SevenNet-0+D3(BJ) (machine-learned potential) predicts that LiNa2BiCl6 (R3) has a formation energy from the elements of -1.66 eV atom⁻¹.